First-principles data

Crystal  Symmetry  Theory  Result
Ra₂LaIrO₆  Fm-3m, cubic  r²SCAN  plasma energy 1.56 eV; root-mean-square Fermi velocity 2.10 ×10⁵ m/s; ρλ 45.5 ×10⁻¹⁶ Ω m²; transport spin polarization Pt -100 %
Sr₃Ag₇Al₂  R-3m, rhombohedral  r²SCAN  plasma energy 3.47 eV; root-mean-square Fermi velocity 4.79 ×10⁵ m/s; ρλ 22.2 ×10⁻¹⁶ Ω m²; minimum plasma frequency 3.39 eV; max. plasma freq. 3.62 eV; ρλ along the most favorable axis 21.7 ×10⁻¹⁶ Ω m²
CaMg₁₅In₄  P4/mmm, tetragonal  r²SCAN  plasma energy 5.48 eV; root-mean-square Fermi velocity 7.71 ×10⁵ m/s; ρλ 13.4 ×10⁻¹⁶ Ω m²; minimum plasma frequency 4.57 eV; max. plasma freq. 5.88 eV; ρλ along the most favorable axis 12.0 ×10⁻¹⁶ Ω m²
Ba₃Al₂Ge₂  Immm, orthorhombic  r²SCAN  plasma energy 2.05 eV; root-mean-square Fermi velocity 3.65 ×10⁵ m/s; ρλ 45.0 ×10⁻¹⁶ Ω m²; minimum plasma frequency 0.60 eV; max. plasma freq. 2.88 eV; ρλ along the most favorable axis 24.1 ×10⁻¹⁶ Ω m²
Sr₂Ag₇In  P-4m2, tetragonal  r²SCAN  plasma energy 4.67 eV; root-mean-square Fermi velocity 7.41 ×10⁵ m/s; ρλ 17.6 ×10⁻¹⁶ Ω m²; minimum plasma frequency 4.61 eV; max. plasma freq. 4.79 eV; ρλ along the most favorable axis 17.0 ×10⁻¹⁶ Ω m²
Sc₄CoTe  P2₁/m, monoclinic  r²SCAN  plasma energy 1.23 eV; root-mean-square Fermi velocity 1.55 ×10⁵ m/s; ρλ 53.0 ×10⁻¹⁶ Ω m²; minimum plasma frequency 1.13 eV; max. plasma freq. 1.32 eV; ρλ along the most favorable axis 45.9 ×10⁻¹⁶ Ω m²
KRh₂Se₄  P2/m, monoclinic  r²SCAN+rVV10  plasma energy 1.47 eV; root-mean-square Fermi velocity 1.62 ×10⁵ m/s; ρλ 39.8 ×10⁻¹⁶ Ω m²; minimum plasma frequency 0.83 eV; max. plasma freq. 1.84 eV; ρλ along the most favorable axis 27.0 ×10⁻¹⁶ Ω m²
CaIr₂Ga₉  P6/mmm, hexagonal  r²SCAN  plasma energy 3.14 eV; root-mean-square Fermi velocity 7.00 ×10⁵ m/s; ρλ 35.5 ×10⁻¹⁶ Ω m²; minimum plasma frequency 2.99 eV; max. plasma freq. 3.43 eV; ρλ along the most favorable axis 30.4 ×10⁻¹⁶ Ω m²
CaPtCuAl₅  Imm2, orthorhombic  r²SCAN  plasma energy 5.11 eV; root-mean-square Fermi velocity 8.59 ×10⁵ m/s; ρλ 16.8 ×10⁻¹⁶ Ω m²; minimum plasma frequency 4.69 eV; max. plasma freq. 5.57 eV; ρλ along the most favorable axis 14.2 ×10⁻¹⁶ Ω m²
Zr₂Al₃  P4/m, tetragonal  r²SCAN  plasma energy 3.39 eV; root-mean-square Fermi velocity 4.04 ×10⁵ m/s; ρλ 18.2 ×10⁻¹⁶ Ω m²; minimum plasma frequency 3.13 eV; max. plasma freq. 3.52 eV; ρλ along the most favorable axis 17.8 ×10⁻¹⁶ Ω m²
SrSb₂  Cmm2, orthorhombic  r²SCAN+rVV10  plasma energy 2.06 eV; root-mean-square Fermi velocity 4.94 ×10⁵ m/s; ρλ 59.2 ×10⁻¹⁶ Ω m²; minimum plasma frequency 1.99 eV; max. plasma freq. 2.11 eV; ρλ along the most favorable axis 56.2 ×10⁻¹⁶ Ω m²
Mn₃Ni₂RhP₃  Amm2, orthorhombic  r²SCAN  plasma energy 1.58 eV; root-mean-square Fermi velocity 1.89 ×10⁵ m/s; ρλ 40.9 ×10⁻¹⁶ Ω m²; minimum plasma frequency 1.43 eV; max. plasma freq. 1.73 eV; ρλ along the most favorable axis 35.4 ×10⁻¹⁶ Ω m²
NiCu₃  I4/mmm, tetragonal  r²SCAN  plasma energy 6.22 eV; root-mean-square Fermi velocity 6.37 ×10⁵ m/s; ρλ 8.27 ×10⁻¹⁶ Ω m²; minimum plasma frequency 6.06 eV; max. plasma freq. 6.53 eV; ρλ along the most favorable axis 7.33 ×10⁻¹⁶ Ω m²
Ta3VRu4  Pmmm  r²SCAN  plasma energy 3.61 eV; root-mean-square Fermi velocity 3.45 ×10⁵ m/s; ρλ 13.8 ×10⁻¹⁶ Ω m²; minimum plasma frequency 2.64 eV; max. plasma freq. 4.61 eV; ρλ along the most favorable axis 8.29 ×10⁻¹⁶ Ω m²
MnCoP6  C2/m  r²SCAN  plasma energy 2.06 eV; root-mean-square Fermi velocity 2.83 ×10⁵ m/s; ρλ 37.4 ×10⁻¹⁶ Ω m²; minimum plasma frequency 1.88 eV; max. plasma freq. 2.20 eV; ρλ along the most favorable axis 31.3 ×10⁻¹⁶ Ω m²
LiPuZrSe₄  Imma, orthorhombic  r²SCAN+rVV10  plasma energy 0.19 eV; root-mean-square Fermi velocity 1.51 ×10⁵ m/s; minimum plasma frequency 0.14 eV; max. plasma freq. 0.23 eV; transport spin polarization Pt 97 %
Zr₄InN  P2/m, monoclinic  r²SCAN  plasma energy 2.24 eV; root-mean-square Fermi velocity 2.62 ×10⁵ m/s; ρλ 27.5 ×10⁻¹⁶ Ω m²; minimum plasma frequency 1.81 eV; max. plasma freq. 2.72 eV; ρλ along the most favorable axis 20.0 ×10⁻¹⁶ Ω m²
La₂NiAgC  P4/mmm, tetragonal  r²SCAN  plasma energy 4.14 eV; root-mean-square Fermi velocity 4.10 ×10⁵ m/s; ρλ 12.6 ×10⁻¹⁶ Ω m²; minimum plasma frequency 3.45 eV; max. plasma freq. 5.26 eV; ρλ along the most favorable axis 7.88 ×10⁻¹⁶ Ω m²
La3Co2In3  C2/m  r²SCAN  plasma energy 2.61 eV; root-mean-square Fermi velocity 3.52 ×10⁵ m/s; ρλ 26.6 ×10⁻¹⁶ Ω m²; minimum plasma frequency 2.00 eV; max. plasma freq. 3.05 eV; ρλ along the most favorable axis 20.1 ×10⁻¹⁶ Ω m²
La₁₂Co₅Ru  C2/m, monoclinic  r²SCAN+rVV10  plasma energy 2.85 eV; root-mean-square Fermi velocity 3.09 ×10⁵ m/s; ρλ 20.2 ×10⁻¹⁶ Ω m²; minimum plasma frequency 2.32 eV; max. plasma freq. 3.15 eV; ρλ along the most favorable axis 16.9 ×10⁻¹⁶ Ω m²
V₄SnGeC₂  P-6m2, hexagonal  r²SCAN  plasma energy 3.86 eV; root-mean-square Fermi velocity 3.55 ×10⁵ m/s; ρλ 12.8 ×10⁻¹⁶ Ω m²; minimum plasma frequency 2.47 eV; max. plasma freq. 4.40 eV; ρλ along the most favorable axis 9.85 ×10⁻¹⁶ Ω m²
Eu₂BN₂Cl  R-3m, rhombohedral  r²SCAN  plasma energy 0.25 eV; root-mean-square Fermi velocity 1.34 ×10⁵ m/s; minimum plasma frequency 0.22 eV; max. plasma freq. 0.26 eV; transport spin polarization Pt 100 %
YNi2Al3  P6/mmm  r²SCAN  plasma energy 4.69 eV; root-mean-square Fermi velocity 5.27 ×10⁵ m/s; ρλ 12.8 ×10⁻¹⁶ Ω m²; minimum plasma frequency 4.39 eV; max. plasma freq. 5.24 eV; ρλ along the most favorable axis 11.9 ×10⁻¹⁶ Ω m²
La3NiIn11  P4/mmm  r²SCAN  plasma energy 4.41 eV; root-mean-square Fermi velocity 6.43 ×10⁵ m/s; ρλ 17.8 ×10⁻¹⁶ Ω m²; minimum plasma frequency 3.13 eV; max. plasma freq. 4.92 eV; ρλ along the most favorable axis 14.6 ×10⁻¹⁶ Ω m²
La2Ni3AlSi4  P-4m2  r²SCAN  plasma energy 4.20 eV; root-mean-square Fermi velocity 5.27 ×10⁵ m/s; ρλ 15.9 ×10⁻¹⁶ Ω m²; minimum plasma frequency 2.20 eV; max. plasma freq. 4.90 eV; ρλ along the most favorable axis 11.9 ×10⁻¹⁶ Ω m²
Au₂In₃Sn  R3m, rhombohedral  r²SCAN  plasma energy 6.48 eV; root-mean-square Fermi velocity 10.7 ×10⁵ m/s; ρλ 13.1 ×10⁻¹⁶ Ω m²; minimum plasma frequency 6.43 eV; max. plasma freq. 6.58 eV; ρλ along the most favorable axis 12.8 ×10⁻¹⁶ Ω m²
TaNb₂C₃  C2/m, monoclinic  r²SCAN  plasma energy 6.68 eV; root-mean-square Fermi velocity 7.82 ×10⁵ m/s; ρλ 8.90 ×10⁻¹⁶ Ω m²; minimum plasma frequency 6.37 eV; max. plasma freq. 6.90 eV; ρλ along the most favorable axis 8.38 ×10⁻¹⁶ Ω m²
Ba₃CrN₃  P6₃/m, hexagonal  r²SCAN  plasma energy 1.27 eV; root-mean-square Fermi velocity 3.44 ×10⁵ m/s; ρλ 111 ×10⁻¹⁶ Ω m²; minimum plasma frequency 0.35 eV; max. plasma freq. 2.14 eV; ρλ along the most favorable axis 39.1 ×10⁻¹⁶ Ω m²
TaRhSi  Pnma, orthorhombic  r²SCAN  plasma energy 1.73 eV; root-mean-square Fermi velocity 3.09 ×10⁵ m/s; ρλ 53.3 ×10⁻¹⁶ Ω m²; minimum plasma frequency 1.59 eV; max. plasma freq. 1.95 eV; ρλ along the most favorable axis 43.0 ×10⁻¹⁶ Ω m²
YPt4Ga2  P42/mnm  r²SCAN  plasma energy 4.39 eV; root-mean-square Fermi velocity 6.40 ×10⁵ m/s; ρλ 17.0 ×10⁻¹⁶ Ω m²; minimum plasma frequency 3.32 eV; max. plasma freq. 5.99 eV; ρλ along the most favorable axis 9.55 ×10⁻¹⁶ Ω m²
BaSrInGa  Amm2, orthorhombic  r²SCAN  plasma energy 2.83 eV; root-mean-square Fermi velocity 3.98 ×10⁵ m/s; ρλ 26.5 ×10⁻¹⁶ Ω m²; minimum plasma frequency 1.05 eV; max. plasma freq. 4.23 eV; ρλ along the most favorable axis 12.9 ×10⁻¹⁶ Ω m²
LaCo2Si  Cmcm  r²SCAN  plasma energy 2.96 eV; root-mean-square Fermi velocity 3.33 ×10⁵ m/s; ρλ 19.9 ×10⁻¹⁶ Ω m²; minimum plasma frequency 2.21 eV; max. plasma freq. 3.34 eV; ρλ along the most favorable axis 16.0 ×10⁻¹⁶ Ω m²